{"compound": "AuO", "space_group": "C2/c, no. 15", "system": "CB electrons", "method": "r²SCAN with spin–orbit coupling", "remark": "The undoped crystal's own electrons and holes change the coefficient by 10 μV/K or more up to 10²¹ per cm³ at 300 K, up to 10²¹ at 600 K and up to 10²¹ at 900 K, and the second set's often at heavier doping and lower temperature too. Those values hang on the overlap, and on giving electrons and holes the same relaxation time. r2SCAN can close a real gap. HSE06 gives these bands a gap of 0.08 eV", "thermopower at 600 K for a doping level of 1e+18 cm⁻³ [uV/K]": -5, "thermopower at 600 K for a doping level of 1e+19 cm⁻³ [uV/K]": -5, "thermopower at 600 K for a doping level of 1e+20 cm⁻³ [uV/K]": -10, "thermopower at 600 K for a doping level of 1e+21 cm⁻³ [uV/K]": -49}
{"compound": "V₆Sr₈O₁₉", "space_group": "C2, no. 5", "method": "r²SCAN+U", "magnetic moment [μB/atom]": 0.0}
{"compound": "magnesium selenate", "space_group": "Cmcm, no. 63", "system": "at 300 K", "method": "r²SCAN", "lattice contribution to the thermal conductivity parallel to a [W/(m K)]": 11, "phonon thermal conductivity along b [W/(m K)]": 7.7, "κ_lat (c axis) [W/(m K)]": 7.3}
{"compound": "post-perovskite calcium metastannate", "system": "at 600 K", "method": "r²SCAN", "lattice heat conductivity [W/(m K)]": 6.1, "κ_L (isotopically pure) [W/(m K)]": 6.1, "phonon thermal conductivity κ_ph in grains of size 100 nm [W/(m K)]": 5.0, "thermal diffusivity α (lattice only) [mm²/s]": 1.9, "C_V per unit volume [MJ/(m³ K)]": 3.18, "heat-capacity-weighted relative anharmonic linewidth (% of phonon frequency)": 3.3}
{"compound": "3R-molybdenum sulfoselenide", "method": "r²SCAN+rVV10 and r²SCAN", "remark": "signs depend on the cell's orientation", "piezoelectric constant e15 [C m⁻²]": 0.09, "piezoelectric constant e22 [C m⁻²]": -0.54, "piezoelectric constant e31 [C m⁻²]": 0.03, "piezoelectric constant e33 [C m⁻²]": 0.37}
{"compound": "SrBiCuSe3", "space_group": "P21/m", "system": "at 300 K", "method": "r²SCAN+rVV10", "cubic-to-harmonic force ratio in percent at classical thermal displacements": 24, "four-phonon share of heat-carrying phonon scattering in per cent": 9, "Wigner coherence term as a percentage of total κ_L": 22}
{"compound": "Ga₄CdAs₄S", "space_group": "R3m, no. 160", "system": "CB electrons", "method": "HSE06 with spin–orbit coupling", "thermopower at 300 K for a doping level of 1e+18 cm⁻³ [uV/K]": -171, "thermopower at 300 K for a doping level of 1e+19 cm⁻³ [uV/K]": -52}
{"compound": "Sc4SbTe3", "space_group": "I4/mmm", "method": "r²SCAN", "resistivity temperature coefficient α at 300 K [% per K]": 0.35, "electrical resistivity at 77 K [uOhm cm]": 7.0, "lowest 8 nm nanowire resistivity among the three axes at 300 K [uOhm cm]": 42, "300 K current-weighted mean free path of conduction electrons [nm]": 4.4, "Drude relaxation time at 300 K [fs]": 7.6, "electron thermal conductivity k_e at 300 K (WF law) [W/(m K)]": 19}
{"compound": "Ge₂SeS", "space_group": "P2₁/m, no. 11", "system": "at 300 K", "method": "r²SCAN+rVV10", "lattice contribution to the thermal conductivity parallel to a [W/(m K)]": 3.1, "phonon thermal conductivity along b [W/(m K)]": 8.3, "κ_lat (c axis) [W/(m K)]": 1.2}
{"compound": "2H-copper(I) chromite", "system": "at 600 K", "method": "r²SCAN+U", "lattice contribution to the thermal conductivity along a within one grain of size 100 nm [W/(m K)]": 14, "intragrain lattice thermal conductivity along b for a grain size of 100 nm [W/(m K)]": 14, "intragranular κ_lat along the c axis (grain size 100 nm) [W/(m K)]": 19}
{"compound": "yttrium molybdate", "space_group": "Pba2, no. 32", "system": "mobile holes (h⁺)", "method": "r²SCAN with spin–orbit coupling", "remark": "The holes are so heavy that they may hop rather than move in bands, which the calculation assumes", "thermopower at 300 K for a doping level of 1e+18 cm⁻³ [uV/K]": 816, "thermopower at 300 K for a doping level of 1e+19 cm⁻³ [uV/K]": 618, "thermopower at 300 K for a doping level of 1e+20 cm⁻³ [uV/K]": 420, "thermopower at 300 K for a doping level of 1e+21 cm⁻³ [uV/K]": 224}
{"compound": "KB₃SeO₇", "space_group": "P2₁/c, no. 14", "method": "HSE", "electronic dielectric constant": 2.27, "refractive index n": 1.51, "birefringence Δn": 0.046, "optical reflectivity at photon energies below E_g": 0.041, "electronic polarisability [Å³ per formula unit]": 12.5}
{"compound": "YNaCs₂Sb₂", "space_group": "Ibam, no. 72", "method": "r²SCAN+rVV10", "remark": "without LO-TO splitting", "maximum zone-center phonon frequency (no LO-TO splitting) [cm-1]": 203}
{"compound": "Fe₃Cs₄F₁₀", "space_group": "Cmce, no. 64", "method": "r²SCAN+U", "remark": "has imaginary modes; without LO-TO splitting", "maximum zone-center phonon frequency (no LO-TO splitting) [cm-1]": 478}
{"compound": "SrLi₂GeS₄", "space_group": "I4̄2m, no. 121", "method": "r²SCAN", "rms atomic displacement of lithium per Cartesian direction at 0 K [Å]": 0.095, "rms atomic displacement of strontium per Cartesian direction at 0 K [Å]": 0.046, "rms atomic displacement of germanium per Cartesian direction at 0 K [Å]": 0.041, "rms atomic displacement of sulfur per Cartesian direction at 0 K [Å]": 0.055}
{"compound": "In₂ZnCu₂S₅", "space_group": "Cm, no. 8", "method": "r²SCAN with spin–orbit coupling", "remark": "The undoped crystal's own electrons and holes change the coefficient by 10 μV/K or more up to 10¹⁹ per cm³ at 600 K and up to 10²⁰ at 900 K, and the second set's often at heavier doping and lower temperature too. Those values, of which some even have their sign reversed, hang on the gap, and on giving electrons and holes the same relaxation time. r2SCAN usually makes a gap too narrow. HSE06 gives these bands a gap of 1.17 eV", "thermopower S (undoped, T = 300 K) [uV/K]": -342, "thermopower S (undoped, T = 600 K) [uV/K]": -184, "thermopower S (undoped, T = 900 K) [uV/K]": -141}
{"compound": "Zr6FeAl2", "space_group": "P-62m", "system": "Al 2p core level, reference: aluminium, in space group 225", "method": "r²SCAN", "core-electron binding energy (CEBE) measured from the Fermi level [eV]": 71.24, "BE shift [eV]": -1.46, "initial-state contribution to the core-level shift [eV]": -1.53, "final-state relaxation component of ΔBE [eV]": 0.07}
{"compound": "TiW7", "space_group": "Im-3m", "method": "r²SCAN", "resistivity temperature coefficient α at 300 K [% per K]": 0.37, "electrical resistivity at 77 K [uOhm cm]": 0.72, "lowest 8 nm nanowire resistivity among the three axes at 300 K [uOhm cm]": 23, "300 K current-weighted mean free path of conduction electrons [nm]": 24, "Drude relaxation time at 300 K [fs]": 26, "electron thermal conductivity k_e at 300 K (WF law) [W/(m K)]": 130}
{"compound": "Ag₃KSe₂", "space_group": "C2/m, no. 12", "method": "r²SCAN", "largest ω_LO among the polar modes [cm-1]": 171}
{"compound": "NbOI2", "space_group": "C2", "method": "r²SCAN+rVV10", "RMS atomic displacement (I, a axis, 298 K) [Å]": 0.106, "RMS atomic displacement (I, b axis, 298 K) [Å]": 0.113, "square root of the c-axis mean-square displacement (MSD) of I at 298 K [Å]": 0.099}
{"compound": "lithium calcium orthophosphate", "space_group": "P31c, no. 159", "method": "r²SCAN", "Fröhlich coupling constant α for electrons": 4.39, "electron polaron binding energy [meV]": 209, "effective mass of the electron polaron [m_e]": 1.8, "mean LO phonon frequency ω_LO [meV]": 45}
{"compound": "thorium nitride iodide", "space_group": "P4/nmm, no. 129", "method": "r²SCAN+rVV10", "remark": "without LO-TO splitting", "maximum zone-center phonon frequency (no LO-TO splitting) [cm-1]": 571}
{"compound": "calcium ferrite-type strontium indium oxide", "method": "r²SCAN", "rms atomic displacement of strontium per Cartesian direction at 298 K [Å]": 0.073, "rms atomic displacement of indium per Cartesian direction at 298 K [Å]": 0.063, "rms atomic displacement of oxygen per Cartesian direction at 298 K [Å]": 0.076}
{"compound": "Tb2NiMnO6", "space_group": "P21/c", "method": "r²SCAN+U", "high-frequency edge of the phonon DOS [cm-1]": 673, "highest Γ-point LO phonon wavenumber [cm-1]": 667, "phonon band centre [cm-1]": 350, "θ_D (from mean phonon frequency) [K]": 671, "maximum phonon gap width Δω_max [cm-1]": 9, "zero-point energy correction [meV/atom]": 65.1}